Crystal & System & Theory & Remark & Result \\
\hline
clean (1̄11) face of HfO₂ in the monoclinic phase & S atom (in C2H5S; bonded to C, and to Hf of the surface; accepting an H bond from O) of reacted EtSH (split into C2H5S (on Hf) and H (on O)), surface coverage 0.76 nm⁻² & HSE06 ΔSCF on r²SCAN+rVV10 geometries & its lab check passed, but had no case like this; other products may be lower & binding energy Eb of the sulfur 2p3/2 level with respect to the vacuum level of the surface without adsorbates (calibrated to one measured line) 166.50 eV \\
Ru(0001), with a quarter layer of O in hcp hollows (2×2) & S atom (bonded to 3 Ru of the surface) of reacted COS (split into CO (on Ru) and S (on Ru)), coverage 0.99 per nm² & RPBE ΔSCF on r²SCAN+rVV10 geometries & its lab check passed, but had no case like this; other products may be lower & sulfur 2p3/2 electron binding energy below the Fermi level after calibration against a single experimental peak 161.50 eV \\
bare W(110) & S atom (bonded to H and C, and to 2 W of the surface) of intact adsorbed PhSH, coverage 0.88 per nm² & r²SCAN ΔSCF on r²SCAN+rVV10 geometries & its lab check passed, but had no case like this; at best metastable, as a reacted form is lower & sulfur 2p3/2 electron binding energy below the Fermi level after calibration against a single experimental peak 164.21 eV \\
α-cristobalite SiO₂(101) surface with 4.9 single silanol groups per nm² & S atom (in CH3O3S; bonded to 3 O and C) of the adsorbed product of the step OH* + MeSO3H → O3SMe* + H2O, surface coverage 0.61 nm⁻² & PBEsol ΔSCF on r²SCAN+rVV10 geometries & its lab check passed, but had no case like this; the product may have lower forms & binding energy Eb of the sulfur 2p3/2 level with respect to the vacuum level of the surface without adsorbates (calibrated to one measured line) 174.46 eV \\
pristine copper (111) substrate & S atom (bonded to H, and to 3 Cu of the surface) of intact adsorbed SH, surface coverage 1.14 nm⁻² & RPBE ΔSCF on r²SCAN+rVV10 geometries & - & sulfur 2p3/2 electron binding energy below the Fermi level after calibration against a single experimental peak 162.03 eV \\
zinc-blende ZnS(110), with one H2S for each top Zn, a third of them split into SH and H & surface S atom (bonded to H and Zn, and to Hf of the adsorbate; 0.1 Å below the adsorbate-free surface's top heavy atom) beside the adsorbed product of the step S-H* + Hf(NMe2)4 → S-Hf(NMe2)3* + HNMe2, surface coverage 0.82 nm⁻² & PBEsol ΔSCF on r²SCAN+rVV10 geometries & its lab check passed, but had no case like this; the surface is metastable, as it has a lower form; the product may have lower forms & binding energy Eb of the sulfur 2p3/2 level with respect to the vacuum level of the surface without adsorbates (calibrated to one measured line) 167.19 eV; S 2p3/2 binding energy shift relative to the substrate peak 0.72 eV \\
amorphous Al₂O₃ with 7.2 OH groups/nm² & S atom (in F2S; bonded to 2 F, and to O of the surface) of reacted SF4 (split into F2OS (with O from the slab, with no bond to the surface), HF (with H from the slab, with no bond to the surface) and F (on Al)), surface coverage 0.90 nm⁻² & r²SCAN ΔSCF on r²SCAN+rVV10 geometries & its lab check passed, but had no case like this; one small patch, and a learned potential made the glass; the surface is metastable, as it has a lower form; other products may be lower; less sure, as electrons probably drifted into a level that the hole pulls down & binding energy Eb of the sulfur 2p3/2 level with respect to the vacuum level of the surface without adsorbates (calibrated to one measured line) 174.11 eV \\
pristine iridium (111) substrate & S atom (bonded to 3 Ir of the surface) of reacted H2S (split into S (on Ir) and 2 × H (on Ir)), surface coverage 0.98 nm⁻² & RPBE ΔSCF on r²SCAN+rVV10 geometries & other products may be lower & sulfur 2p3/2 electron binding energy below the Fermi level after calibration against a single experimental peak 162.17 eV \\